DFT results

formula & symmetry & case & theory & remark & result \\
\hline
Rb2Te2 & Pbam & (031) face & r²SCAN & - & surface energy σ 0.22 J/m^2 \\
Nb4V2Si5 & Ibam & - & r²SCAN & - & ΔH_f -0.68 eV/atom \\
HfZr2N4 & Pnma & temperature: 300 & r²SCAN & - & κ_ph ∥ c (300 K, BTE, r2SCAN) 6.18 W/m·K \\
Cu2FeSnTe4 & I-42m & - & r²SCAN & - & volume 28.5 Å^3/atom \\
Sc3Hf5N8 & R-3m & - & Meep, on r²SCAN & - & wire-grid polarisation extinction ratio for 248 nm light 19.9 dB; TM transmittance of the wire-grid polarizer at 248 nm 54 % \\
Ir2O6Sr & P-31m & - & r²SCAN & the magnetic order is undecided & magnetic moment per atom 0.00 Bohr magnetons per atom \\
CuO4Ru & Pnc2 & - & vdW-DF-cx & - & volume 10.1 Å^3/atom \\
Fe5Ir & Cmmm & - & Meep, on r²SCAN & - & dense L/S contrast of the mask 92.9 %; reticle-induced offset in best focus between two pitches 12.0 nm \\
Cl4LiV & C2/m & - & HSE06 & - & calculated E_g 2.76 eV \\
diplatinum silicide (Pt2Si) & I4/mmm & (101) face & PBEsol & - & surface energy σ 1.52 J/m^2 \\
InAl2P3 & Cc & bands: hse06, direction: fastest, kelvin: 300, field: 100, length: 50, height: 0.01 & ensemble Monte Carlo (on r²SCAN's valleys corrected by HSE06, with an input set by hand) & with an input chosen by hand & electron mobility parallel to the electric field (Monte Carlo) 440 cm²/Vs \\
Hg(OH)F & P212121 & - & r²SCAN+rVV10 & - & ΔH_f -1.17 eV/atom \\